According to r²SCAN, Ag₂CdGeS₄ in I-4 (remark: doubtful) has a Tr(κ_L)/3 at 300 K of 0.649 W/(m·K), a basal-plane (⊥ c) lattice thermal conductivity at T = 300 K of 0.670 W/(m·K), a lattice thermal conductivity parallel to c (300 K) of 0.608 W/(m·K) and a mean phonon thermal conductivity κ_ph at 300 K, excluding phonon-isotope scattering of 0.651 W/(m·K).

At the PET-MAD-S 1.6 (machine-learned potential) level, Cu2O in Pn-3m (-1.5% biaxial strain in the (111) plane) shows a Tr(κ_L)/3 at 300 K of 4.232 W/(m·K), a basal-plane (⊥ c) lattice thermal conductivity at T = 300 K of 3.865 W/(m·K), a lattice thermal conductivity parallel to c (300 K) of 4.967 W/(m·K) and a mean phonon thermal conductivity κ_ph at 300 K, excluding phonon-isotope scattering of 4.293 W/(m·K). Experiment gives unstrained Cu2O (Pn-3m) a thermal conductivity of 0.0544 W/(cm K) (296.6 K, 99.9% pure, crystals with polycrystalline interface) and a thermal conductivity of 0.0558 W/(cm K) (299.6 K, 99.96% pure, large single crystal).